When a C atom (in CH3O; bonded to 3 H and O) of reacted SiMe3(OMe) (split into C3H9Si (on Si and Ti) and CH3O (on Ti)) on clean (001)-oriented C54 TiSi2 surface (surface coverage 0.64 nm⁻²) is calculated with RPBE ΔSCF on r2SCAN+rVV10 geometries (remark: its lab check passed, but had no case like this; the thin slab distorts; the surface is metastable, as it has a lower form; other products may be lower), the C 1s binding energy (referenced to the Fermi level, calibrated to one measured line) is 286.54 eV. When a C atom (bonded to 2 O and C) of intact adsorbed acetic acid on OH-terminated amorphous Ta2O5 (4.7 OH nm⁻²) (surface coverage 0.79 nm⁻²) is calculated with r2SCAN ΔSCF on r2SCAN+rVV10 geometries (remark: its lab check passed, but had no case like this; one small patch, and a learned potential made the glass; the surface is metastable, as it has a lower form; at best metastable, as a reacted form is lower; less sure, as electrons probably drifted into a level that the hole pulls down), the C 1s binding energy (referenced to the vacuum level of the adsorbate-free surface, calibrated to one measured line) is 294.18 eV.